DFT results

| Compound | Space group | Case | Functional | Remark | Substitution energy [eV] |
|---|---|---|---|---|---|
| Hf6Zr2Mn | P-62m, #189 | Ta_Zr defect, 1 out of 6 | HSE06 | doubtful: it includes the strain energy of another functional's geometry | 0.17 |
| MgCo6P4 | P-6m2, #187 | C_P defect (9-fold site), 1 out of 12 | PBEsol | - | 3.02 |
| Li2Mg2BiAs | P-4m2, #115 | In_Mg defect, 1 out of 8 | vdW-DF3-opt2 | doubtful: it includes the strain energy of another functional's geometry | 1.40 |
| CdHgSSe | P3m1, #156 | I_S defect (next to 4 Cd), 1 out of 9 | LDA | doubtful: it includes the strain energy of another functional's geometry | 0.59 |
| NaAg3HfS4 | P-43m | Ca substituting for Na, 1 in 4 | r2SCAN+rVV10 | - | -0.17 |
| MgTl2SnS4 | I-42m, #121 | Sb_Sn defect, 1 out of 4 | PET-OMat-S (machine-learned potential) | - | 1.38 |
| Ba2ScZrO6 | Fm-3m, #225 | Ti_Zr defect, 1 out of 4 | HSE06 | - | 0.12 |
| MgV2O4 | I41/amd, #141 | Zn_V defect, 1 out of 8 | r²SCAN | doubtful: the reference from which the result counts may be unsound | 2.20 |
| GeSi11 | R3, #146 | In_Ge defect, 1 out of 4 | vdW-DF3-opt2 | doubtful | 1.22 |
| MnFe2Co2Ni7 | P4/mmm | Pt substituting for Co, 1 in 8 | r²SCAN | doubtful: it includes the strain energy of another functional's geometry | -0.57 |
| Mo2Ga2C | P63/mmc | Ni substituting for Ga, 1 in 16 | HSE06 | - | 1.75 |
| WAlO4 | Cmmm | Sc substituting for W, 1 in 4 | PBEsol | - | -3.13 |
| MoAl4 | Cm, #8 | Fe_Al defect (site 2 of 7), 1 out of 24 | PBEsol | - | 1.52 |
| SbFeO2F2 | C2/c, #15 | Ge_Sb defect, 1 out of 6 | r2SCAN+rVV10 | doubtful: it includes the strain energy of another functional's geometry | 1.12 |
| Pt5Se6Te4 | P3m1 | Cl substituting for Se (site 4 of 6), 1 in 18 | r2SCAN+D3(BJ) | - | 0.26 |
| VCo3Si5 | I-4m2 | Pd substituting for Co (next to 8 Si), 1 in 12 | HSE06 | - | -0.47 |
| Pd2In3 | P-3m1, #164 | Sn_Pd defect, 1 out of 12 | HSE06 | doubtful | 2.42 |
| zircon-type lutetium vanadate | I41/amd, #141 | Cd_Lu defect, 1 out of 8 | PBEsol | - | 8.97 |
| MgCdHg2Te4 | R3m, #160 | Zn_Cd defect, 1 out of 4 | r2SCAN+rVV10 | - | 0.06 |
| Nb6VPd | I4/mmm, #139 | W_V defect, 1 out of 4 | PBEsol | - | -0.13 |
| cobalt monosilicide (CoSi) | P21/c, #14 | Mn_Co defect, 1 out of 16 | r²SCAN | - | 0.74 |
| Pt3NiSe8 | R-3m, #166 | Au_Pt defect, 1 out of 12 | PBEsol | doubtful: it includes the strain energy of another functional's geometry | 1.43 |
| CsRbNa2S2 | P4mm, #99 | Pb_Na defect, 1 out of 8 | HSE06 | - | 2.93 |
| TaVN | P3m1 | Bi substituting for Ta, 1 in 9 | PBEsol | - | 4.32 |